| Formula | System | Theory | Remark | Result |
|---|---|---|---|---|
| solid Fe(C13H9)(C5H5) (C13H9 has SMILES c1ccc2c(c1)cc1cccc[c-]12) | molecular crystal, space group Cmc21, 2 formula units per primitive cell | rev-vdW-DF2 | this method missed its lab check on differences between like compounds; this functional's sublimation energies depend on the pseudopotentials | energy of sublimation in the static-lattice approximation 110.6 kJ/mol; molar sublimation enthalpy Δ_subH_m(298 K) 104.9 kJ/mol; energy required to separate the crystal into isolated molecules frozen at their crystal geometry 112.0 kJ/mol; negative of the intramolecular strain energy in the crystal -1.4 kJ/mol |
| solid Pr(C5H4SiMe3)3 (C5H4SiMe3 has SMILES C[Si](C)(C)c1cc[cH-]c1) | molecular crystal, space group Pbca, 8 formula units per primitive cell | r²SCAN-D4//rev-vdW-DF2 | the same calculation in rev-vdW-DF2 missed its lab check on differences between like compounds | energy of sublimation in the static-lattice approximation 128.1 kJ/mol; enthalpy of sublimation at 298 K, estimated as the static sublimation energy minus 2RT 123.1 kJ/mol; D4 London dispersion contribution to the sublimation energy (no vibrations) 94.9 kJ/mol |
| solid Na(C10H20O5)(hfac) (C10H20O5 has SMILES C1COCCOCCOCCOCCO1) | molecular crystal, space group P-1, 2 formula units per primitive cell, an ordered model of a disordered crystal | r²SCAN-D4//rev-vdW-DF2 | the same calculation in rev-vdW-DF2 missed its lab check on differences between like compounds | energy of sublimation in the static-lattice approximation 140.7 kJ/mol; molar sublimation enthalpy Δ_subH_m(298 K) 134.3 kJ/mol; D4 London dispersion contribution to the sublimation energy (no vibrations) 75.0 kJ/mol |
| solid Fe(C7H9O2)3 (C7H9O2 has SMILES CC(=O)C1=C([O-])CCC1) | molecular crystal, space group P21/c, 4 formula units per primitive cell, hypothetical packing copied from the Al analogue | rev-vdW-DF2 | this method missed its lab check on differences between like compounds; this functional's sublimation energies depend on the pseudopotentials | energy of sublimation in the static-lattice approximation 189.9 kJ/mol; enthalpy of sublimation at 298 K, estimated as the static sublimation energy minus 2RT 184.9 kJ/mol; energy required to separate the crystal into isolated molecules frozen at their crystal geometry 198.5 kJ/mol; negative of the intramolecular strain energy in the crystal -8.6 kJ/mol |
| the sublimation 1/2 Li2(C11H25N2Si)2(s) → LiC11H25N2Si(g) (C11H25N2Si has SMILES CC(C)[N-][Si](C)(C)CN1CCCCC1) | molecular crystal, space group C2/c, 2 formula units per primitive cell | PBE0-D4//rev-vdW-DF2 | the same calculation in rev-vdW-DF2 missed its lab check on differences between like compounds | energy of sublimation in the static-lattice approximation 157.0 kJ/mol; enthalpy of sublimation at 298 K, estimated as the static sublimation energy minus 2RT 152.1 kJ/mol |
| solid W(iPr-amd)(C3H7N)Cl3 (C3H7N has SMILES CC(C)[N-2]) | molecular crystal, space group P21/c, 8 formula units per primitive cell, an ordered model of a disordered crystal | rev-vdW-DF2 | this method missed its lab check on differences between like compounds; this functional's sublimation energies depend on the pseudopotentials | energy of sublimation in the static-lattice approximation 127.6 kJ/mol; enthalpy of sublimation at 298 K, estimated as the static sublimation energy minus 2RT 122.6 kJ/mol; energy required to separate the crystal into isolated molecules frozen at their crystal geometry 133.8 kJ/mol; negative of the intramolecular strain energy in the crystal -6.3 kJ/mol |
| solid Fe(C13H12O) (C13H12O has SMILES [O-]C(CC[c-]1cccc1)=C1C=CC=C1) | molecular crystal, space group P21/c, 4 formula units per primitive cell | r²SCAN-D4//rev-vdW-DF2 | the same calculation in rev-vdW-DF2 missed its lab check on differences between like compounds | energy of sublimation in the static-lattice approximation 105.8 kJ/mol; enthalpy of sublimation at 298 K, estimated as the static sublimation energy minus 2RT 100.8 kJ/mol; D4 London dispersion contribution to the sublimation energy (no vibrations) 57.7 kJ/mol |
| solid Gd(C9H19N2)(C5Me5)2 (C9H19N2 has SMILES CCC(=NC(C)C)[N-]C(C)C) | molecular crystal, space group P21/c, 4 formula units per primitive cell, hypothetical packing copied from the Y analogue | rev-vdW-DF2 | this method missed its lab check on differences between like compounds; this functional's sublimation energies depend on the pseudopotentials | energy of sublimation in the static-lattice approximation 152.5 kJ/mol; enthalpy of sublimation at 298 K, estimated as the static sublimation energy minus 2RT 147.6 kJ/mol; energy required to separate the crystal into isolated molecules frozen at their crystal geometry 157.5 kJ/mol; negative of the intramolecular strain energy in the crystal -5.0 kJ/mol |
| sublimation Zn3(C5H12N3)3(Et)3(s) → Zn3(C5H12N3)3(Et)3(g) (C5H12N3 has SMILES CN(C)C(=[N-])N(C)C) | molecular crystal, space group P-1, 2 formula units per primitive cell | PBE0-D4//rev-vdW-DF2 | the same calculation in rev-vdW-DF2 missed its lab check on differences between like compounds | energy of sublimation in the static-lattice approximation 145.4 kJ/mol; enthalpy of sublimation at 298 K, estimated as the static sublimation energy minus 2RT 140.5 kJ/mol; D4 London dispersion contribution to the sublimation energy (no vibrations) 166.5 kJ/mol |
| solid Cu(C10H12NO)2 (C10H12NO has SMILES CC(C)N=c1cccccc1[O-]) | molecular crystal, space group P41212, 4 formula units per primitive cell | r²SCAN+rVV10//rev-vdW-DF2 | the same calculation in rev-vdW-DF2 missed its lab check on differences between like compounds | energy of sublimation in the static-lattice approximation 161.3 kJ/mol; molar sublimation enthalpy Δ_subH_m(298 K) 157.1 kJ/mol |
| solid Zn(C13H22N)(Et) (C13H22N has SMILES Cc1c(C)c(CCN(C)C)[c-](C)c1C) | molecular crystal, space group P21/c, 8 formula units per primitive cell | r²SCAN+rVV10//rev-vdW-DF2 | the same calculation in rev-vdW-DF2 missed its lab check on differences between like compounds; the molecule's bonding changes as it leaves the crystal | energy of sublimation in the static-lattice approximation 122.2 kJ/mol; enthalpy of sublimation at 298 K, estimated as the static sublimation energy minus 2RT 117.2 kJ/mol |
| solid Ga(iPr-guan)2Cl | molecular crystal, space group P21/c, 4 formula units per primitive cell, hypothetical packing copied from the Al analogue | PBE0-D4//rev-vdW-DF2 | the same calculation in rev-vdW-DF2 missed its lab check on differences between like compounds | energy of sublimation in the static-lattice approximation 120.3 kJ/mol; enthalpy of sublimation at 298 K, estimated as the static sublimation energy minus 2RT 115.4 kJ/mol; D4 London dispersion contribution to the sublimation energy (no vibrations) 132.7 kJ/mol |
| sublimation Zr2(C7H17N2O)2(OEt)6(s) → Zr2(C7H17N2O)2(OEt)6(g) (C7H17N2O has SMILES CN(C)CC([O-])CN(C)C) | molecular crystal, space group P-1, 2 formula units per primitive cell, hypothetical packing copied from the Ti analogue, an ordered model of a disordered crystal | rev-vdW-DF2 | this method missed its lab check on differences between like compounds; this functional's sublimation energies depend on the pseudopotentials | energy of sublimation in the static-lattice approximation 194.9 kJ/mol; enthalpy of sublimation at 298 K, estimated as the static sublimation energy minus 2RT 189.9 kJ/mol; energy required to separate the crystal into isolated molecules frozen at their crystal geometry 206.2 kJ/mol; negative of the intramolecular strain energy in the crystal -11.3 kJ/mol |
| sublimation 1/2 Zn2(C7H14NS2)4(s) → ZnC14H28N2S4(g) (C7H14NS2 has SMILES CCCCN(CC)C(=S)[S-]) | molecular crystal, space group Pbca, 4 formula units per primitive cell, an ordered model of a disordered crystal | rev-vdW-DF2 | this method missed its lab check on differences between like compounds; this functional's sublimation energies depend on the pseudopotentials | energy of sublimation in the static-lattice approximation 174.1 kJ/mol; enthalpy of sublimation at 298 K, estimated as the static sublimation energy minus 2RT 169.1 kJ/mol |
| solid Fe(C10H14O2)(CO)3 (C10H14O2 has SMILES CC(=O)OC1=CCC(C)(C)C=C1) | molecular crystal, space group P21/c, 4 formula units per primitive cell | r²SCAN-D4//rev-vdW-DF2 | the same calculation in rev-vdW-DF2 missed its lab check on differences between like compounds | energy of sublimation in the static-lattice approximation 98.2 kJ/mol; enthalpy of sublimation at 298 K, estimated as the static sublimation energy minus 2RT 93.2 kJ/mol; D4 London dispersion contribution to the sublimation energy (no vibrations) 59.2 kJ/mol |
| solid Fe(C7H8BO2)(C5H5) (C7H8BO2 has SMILES c1cc[c-](B2OCCO2)c1) | molecular crystal, space group P212121, 4 formula units per primitive cell | PBE0-D4//rev-vdW-DF2 | the same calculation in rev-vdW-DF2 missed its lab check on differences between like compounds | energy of sublimation in the static-lattice approximation 101.1 kJ/mol; molar sublimation enthalpy Δ_subH_m(298 K) 95.0 kJ/mol; D4 London dispersion contribution to the sublimation energy (no vibrations) 103.0 kJ/mol |
| solid Mn(C13H19)(CO)2 (C13H19 has SMILES C=CCCc1c(C)c(C)c(C)[c-]1C) | molecular crystal, space group P21/c, 4 formula units per primitive cell, hypothetical packing copied from the Re analogue | r²SCAN+rVV10//rev-vdW-DF2 | the same calculation in rev-vdW-DF2 missed its lab check on differences between like compounds | energy of sublimation in the static-lattice approximation 115.0 kJ/mol; enthalpy of sublimation at 298 K, estimated as the static sublimation energy minus 2RT 110.0 kJ/mol |
| sublimation Na3(C7H18NSi)3(s) → Na3(C7H18NSi)3(g) (C7H18NSi has SMILES CC(C)(C)[N-][Si](C)(C)C) | molecular crystal, space group P-1, 2 formula units per primitive cell, an ordered model of a disordered crystal | r²SCAN-D4//rev-vdW-DF2 | the same calculation in rev-vdW-DF2 missed its lab check on differences between like compounds | energy of sublimation in the static-lattice approximation 153.5 kJ/mol; enthalpy of sublimation at 298 K, estimated as the static sublimation energy minus 2RT 148.6 kJ/mol; D4 London dispersion contribution to the sublimation energy (no vibrations) 96.1 kJ/mol |
| solid-phase Ru(GeCl3)2(CO)4 | molecular crystal, space group P21/c, 2 formula units per primitive cell | PBE0-D4//rev-vdW-DF2 | the same calculation in rev-vdW-DF2 missed its lab check on differences between like compounds | energy of sublimation in the static-lattice approximation 120.9 kJ/mol; molar sublimation enthalpy Δ_subH_m(298 K) 115.1 kJ/mol; D4 London dispersion contribution to the sublimation energy (no vibrations) 124.4 kJ/mol |
| solid Er(C11H24N3)(C5H5)2 (C11H24N3 has SMILES CC(C)[N-]C(=NC(C)(C)C)NC(C)C) | molecular crystal, space group Pbca, 8 formula units per primitive cell | rev-vdW-DF2 | this method missed its lab check on differences between like compounds; this functional's sublimation energies depend on the pseudopotentials | energy of sublimation in the static-lattice approximation 139.1 kJ/mol; enthalpy of sublimation at 298 K, estimated as the static sublimation energy minus 2RT 134.1 kJ/mol; energy required to separate the crystal into isolated molecules frozen at their crystal geometry 143.4 kJ/mol; negative of the intramolecular strain energy in the crystal -4.4 kJ/mol |
| solid Os(C5H4Br)(C5H5) (C5H4Br has SMILES Brc1ccc[cH-]1) | molecular crystal, space group P21/m, 2 formula units per primitive cell, hypothetical packing copied from the Ru analogue | r²SCAN-D4//rev-vdW-DF2 | the same calculation in rev-vdW-DF2 missed its lab check on differences between like compounds | energy of sublimation in the static-lattice approximation 91.5 kJ/mol; molar sublimation enthalpy Δ_subH_m(298 K) 86.1 kJ/mol; D4 London dispersion contribution to the sublimation energy (no vibrations) 56.5 kJ/mol |
| sublimation 1/2 Ga2(C4H11OSi)2(CH2SiMe3)4(s) → GaC12H33OSi3(g) (C4H11OSi has SMILES C[Si](C)(C)C[O-], CH2SiMe3 has SMILES C[Si](C)(C)[CH2-]) | molecular crystal, space group P-1, 2 formula units per primitive cell | rev-vdW-DF2 | this method missed its lab check on differences between like compounds; this functional's sublimation energies depend on the pseudopotentials | energy of sublimation in the static-lattice approximation 170.8 kJ/mol; molar sublimation enthalpy Δ_subH_m(298 K) 165.7 kJ/mol |
| solid Ho(bipy)(hfac)3 | molecular crystal, space group P21/c, 8 formula units per primitive cell, an ordered model of a disordered crystal | r²SCAN+rVV10//rev-vdW-DF2 | the same calculation in rev-vdW-DF2 missed its lab check on differences between like compounds | energy of sublimation in the static-lattice approximation 194.6 kJ/mol; enthalpy of sublimation at 298 K, estimated as the static sublimation energy minus 2RT 189.6 kJ/mol |
| sublimation Ti2(dmap)2(OiPr)6(s) → Ti2(dmap)2(OiPr)6(g) | molecular crystal, space group P-1, 2 formula units per primitive cell, hypothetical packing copied from the Zr analogue, an ordered model of a disordered crystal | rev-vdW-DF2 | this method missed its lab check on differences between like compounds; the molecule's bonding changes as it leaves the crystal; this functional's sublimation energies depend on the pseudopotentials | energy of sublimation in the static-lattice approximation 144.5 kJ/mol; enthalpy of sublimation at 298 K, estimated as the static sublimation energy minus 2RT 139.5 kJ/mol; energy required to separate the crystal into isolated molecules frozen at their crystal geometry 168.8 kJ/mol; negative of the intramolecular strain energy in the crystal -24.3 kJ/mol |